Simulation summary

RuSnSbO6 (P42nm), T/K = 600 / r²SCAN / 50% thermal conductivity accumulation frequency 93 cm-1 / 90% thermal conductivity accumulation frequency 212 cm-1
Cr3AlMn2S8 (R-3m), T/K = 300 / r²SCAN / 50% thermal conductivity accumulation frequency 61 cm-1 / 90% thermal conductivity accumulation frequency 161 cm-1
CsDyMo2O8 (P2/c), at 300 K / r²SCAN / 50% thermal conductivity accumulation frequency 60 cm-1 / 90% thermal conductivity accumulation frequency 377 cm-1
Ca6VN5 (P63/mcm), at 300 K / r²SCAN / 50% thermal conductivity accumulation frequency 69 cm-1 / 90% thermal conductivity accumulation frequency 214 cm-1
SnNiTeO6 (P-31c), T/K = 600 / r2SCAN+U / 50% thermal conductivity accumulation frequency 80 cm-1 / 90% thermal conductivity accumulation frequency 193 cm-1
Rh5InS8 (F-43m), T/K = 300 / r²SCAN / 50% thermal conductivity accumulation frequency 58 cm-1 / 90% thermal conductivity accumulation frequency 161 cm-1
Mg2ZnWN4 (I-42m), at 300 K / r²SCAN / 50% thermal conductivity accumulation frequency 72 cm-1 / 90% thermal conductivity accumulation frequency 127 cm-1
Sr5As4 (Cmce), T/K = 300 / r2SCAN+rVV10 / 50% thermal conductivity accumulation frequency 40 cm-1 / 90% thermal conductivity accumulation frequency 120 cm-1
CaSc2O4 (calcium scandium oxide) (Fd-3m), T/K = 600 / r²SCAN / 50% thermal conductivity accumulation frequency 87 cm-1 / 90% thermal conductivity accumulation frequency 244 cm-1
Na4Ga3Si3O12Cl (P-43n), at 600 K / r²SCAN / 50% thermal conductivity accumulation frequency 39 cm-1 / 90% thermal conductivity accumulation frequency 77 cm-1
Ce3CuGeS7 (P63), at 600 K / r²SCAN / 50% thermal conductivity accumulation frequency 36 cm-1 / 90% thermal conductivity accumulation frequency 73 cm-1
1T-HfSe2 (P-3m1), at 600 K / r2SCAN+rVV10 / 50% thermal conductivity accumulation frequency 38 cm-1 / 90% thermal conductivity accumulation frequency 99 cm-1
CuAu-I-type PdMn, T/K = 600 / r²SCAN / 50% thermal conductivity accumulation frequency 104 cm-1 / 90% thermal conductivity accumulation frequency 177 cm-1
Pt2PdSrO6 (Cmmm), T/K = 300 / r²SCAN / 50% thermal conductivity accumulation frequency 68 cm-1 / 90% thermal conductivity accumulation frequency 176 cm-1
MoO5P (P4/n), T/K = 600 / r2SCAN+U+rVV10 / 50% thermal conductivity accumulation frequency 77 cm-1 / 90% thermal conductivity accumulation frequency 349 cm-1
MnSrAsF (P4/nmm), T/K = 300 / r²SCAN / 50% thermal conductivity accumulation frequency 62 cm-1 / 90% thermal conductivity accumulation frequency 149 cm-1